A sheet of InGaSe2 (P3m1) (3L) was studied in PBE+D3(BJ), where its mean distance to the nearest neighbour equals 2.571 Å, its height between the outermost atoms equals 21.41 Å and its mean spacing of the layers equals 8.147 Å.
Within LDA, the (11-20) surface of Ti2CN (R-3m) (8.9 Å film) is found to have a mean distance to the nearest neighbour of 2.034 Å, a distance between the film's outermost nuclei of 7.511 Å and a shortest distance between two atoms of 1.976 Å.
A sheet of PtS2 (P-3m1) (4 layers) was studied in PBE+D3(BJ), where its mean distance to the nearest neighbour equals 2.390 Å, its height between the outermost atoms equals 16.62 Å and its mean spacing of the layers equals 4.724 Å.
Within PBEsol, a K5Cl3Br2(11-20) slab (R-3m) (film 6.8 angstroms in thickness) is found to have a mean distance to the nearest neighbour of 3.103 Å, a distance between the film's outermost nuclei of 4.674 Å and a shortest distance between two atoms of 3.062 Å.
Within PBE, the (100) surface of Pt2Si (I4/mmm) (6.0 Å film) is found to have a mean distance to the nearest neighbour of 2.441 Å, a distance between the film's outermost nuclei of 3.932 Å and a shortest distance between two atoms of 2.432 Å.
The (10-10) surface of Lu4IrCuZn2 (R-3m) (5.5 Å film) was studied in r²SCAN, where its mean distance to the nearest neighbour equals 2.770 Å, its distance between the film's outermost nuclei equals 4.404 Å and its shortest distance between two atoms equals 2.635 Å.
a Hf2CN(010) slab (C2/m) (film 4.9 angstroms in thickness) was studied in PBE, where its mean distance to the nearest neighbour equals 2.233 Å, its distance between the film's outermost nuclei equals 3.237 Å and its shortest distance between two atoms equals 2.208 Å.
a CdI2-type iridium ditelluride(10-11) slab (film 8.6 angstroms in thickness) was studied in PBE, where its mean distance to the nearest neighbour equals 2.616 Å, its distance between the film's outermost nuclei equals 6.292 Å and its shortest distance between two atoms equals 2.568 Å.
a γ-phosphorus(V) nitride(100) slab (film 3.9 angstroms in thickness) was studied in r²SCAN, where its mean distance to the nearest neighbour equals 1.556 Å, its distance between the film's outermost nuclei equals 2.847 Å and its shortest distance between two atoms equals 1.135 Å.
A (110) film of nickel monoaluminide (NiAl) (thickness ≈ 10 Å, In substituted for the outermost Al) was studied in PBEsol, where its mean distance to the nearest neighbour equals 2.449 Å, its height between the outermost atoms equals 9.052 Å and its distance from a replaced site to the nearest atom of the rest of the film equals 2.553 Å.
Within PBEsol, a PtSn4-type IrSn4(001) slab (film 12.6 angstroms in thickness) is found to have a mean distance to the nearest neighbour of 2.668 Å, a distance between the film's outermost nuclei of 11.48 Å and a shortest distance between two atoms of 2.577 Å.
a C11b niobium disilicide(100) slab (film 4.9 angstroms in thickness) was studied in PBE, where its mean distance to the nearest neighbour equals 2.579 Å, its distance between the film's outermost nuclei equals 3.020 Å and its shortest distance between two atoms equals 2.559 Å.
Within PBEsol, a ZrTaC2(11-20) slab (R-3m) (film 4.8 angstroms in thickness) is found to have a mean distance to the nearest neighbour of 2.178 Å, a distance between the film's outermost nuclei of 3.179 Å and a shortest distance between two atoms of 2.141 Å.
Within r2SCAN+D3(BJ), a sheet of MgZnI4 (P2/m) (1 layer) is found to have a mean distance to the nearest neighbour of 2.869 Å, a height between the outermost atoms of 3.327 Å, a lattice constant a of 4.092 Å and a lattice constant b of 7.110 Å.
a CuAuSn(001) slab (I4/mmm) (film 6.5 angstroms in thickness) was studied in PBE, where its mean distance to the nearest neighbour equals 2.742 Å, its distance between the film's outermost nuclei equals 3.907 Å and its shortest distance between two atoms equals 2.686 Å.
Within PBEsol, the (100) surface of IrPtGeSi (Pmn21) (7.2 Å film) is found to have a mean distance to the nearest neighbour of 2.374 Å, a distance between the film's outermost nuclei of 5.832 Å and a shortest distance between two atoms of 2.285 Å.